At the r2SCAN on HSE06 geometries level, Al-site Nb in alpha-alumina in R-3c (charge +1, spin 1/2, about C1 symmetry, nucleus: Nb with 6 O at 1.90 to 2.09 Å, part of the defect and with the most spin) shows a spin-up minus spin-down electron count in the atom's Voronoi cell of 0.759 electrons.
At the DD-r2SCAN level, the Hf-vacancy pair (Hf(Al)–Vac(N)) in wurtzite aluminum nitride in P63mc (N↑ − N↓ equivalent to 2 μB at q = 0 and 1 μB at q = -1) shows a configuration coordinate displacement ΔQ for the 0/-1 transition of 1.26 amu^½ Å and a peak atomic displacement for the 0/-1 charge-state pair of 0.10 Å.
At the ωB97M-V/SMD//B3LYP-D4 with no outer waters level, [Pb(C2H5O7P2)(H2O)3]⁻ in aqueous solution (roughly square pyramidal, singlet, ligand bound by 2 phosphoryl O, protonated at alcohol O and phosphoryl O; ligand, in any protonation state: 1-hydroxyethane-1,1-diphosphonate) shows an intrinsic atomic orbital (IAO) charge of the Pb atom of 1.29 e, an intrinsic atomic orbital (IAO) charge of the 1-hydroxyethane-1,1-diphosphonate ligand of -2.39 e, a ⟨q_IAO⟩ of the H₂O ligands of 0.03 e and a most positive H atomic charge (IAO) of 0.419 e.
According to r²SCAN, a Zn atom (bonded to 3 O; to 4 O without the defect; 1.66 Å from the defect) at an O vacancy holding one H (charge -1; as H on metal; the missing O was bonded to 1 In, 1 Ga and 1 Zn; nearest metals Zn at 1.7 Å, Ga at 1.7 Å, In at 2.3 Å, In at 2.8 Å and Zn at 3.2 Å) in amorphous In-Ga-Zn oxide (In:Ga:Zn = 2:1:3) (remark: such values missed their lab check; a learned potential made the glass; it may ionize in a larger cell; metals trap two of the electrons, and in HSE06 such forms are almost never as stable as charge +1; the sign means little, as η is near 1) has a ⁶⁷Zn quadrupole coupling constant (C_Q) of 11.0 MHz and an EFG tensor asymmetry of 0.97.
According to PBEsol on HSE06 geometries, the vacancy-H pair (Vac(O)–H(i)) in zircon (ZrSiO4) (charge 0, spin 1/2, about Cs symmetry, nucleus: Si with 4 O at 1.63 Å, 3.62 Å from the atom with the most spin) (remark: this charge is never the stable one; the isotropic part lacks core polarization) has an A_iso(²⁹Si) of -39.6 MHz and an anisotropic ²⁹Si hyperfine constant b (A∥ = a + 2b) of -0.64 MHz.
At the HSE06-D3//r2SCAN+rVV10 level, GaMe3 adsorbed on bare 4H-SiC(11-20) (coverage 0.93 per nm², reacted: split into GaC2H6 (on C) and CH3 (on Si), 1 Ga-C bond opened) (remark: the same calculation in r2SCAN+rVV10 missed its lab check; other products may be lower) shows a reactive adsorption energy from the gas (negative if exothermic) of -3.58 eV.
At the PBEsol ΔSCF on r2SCAN+rVV10 geometries level, a C atom (bonded to H, C and N; 2.9 Å above the adsorbate-free surface's top heavy atom) of intact adsorbed imidazole on (-111)-oriented monoclinic ZrO2 after surface hydroxylation (4.5 × 10¹⁴ OH/cm² in bridging sites) (θ = 0.75 nm⁻²) (remark: not checked against measurements) shows a core-level C 1s binding-energy shift (relative to C bonded to H, C and N in gaseous imidazole, 1.37 and 1.37 Å from its heavy neighbours) of -0.27 eV.
According to HSE06, the Si-W pair (Si(Hf)–W(Hf)) in monoclinic hafnium oxide (charge -1, spin 1/2, about C1 symmetry, nucleus: O with 2 Hf at 2.03 to 2.09 Å and 1 W at 2.09 Å, 2.09 Å from the atom with the most spin) (remark: may be spin-contaminated) has a p-projected spin magnetization within the atom's PAW sphere of 0.021 electrons.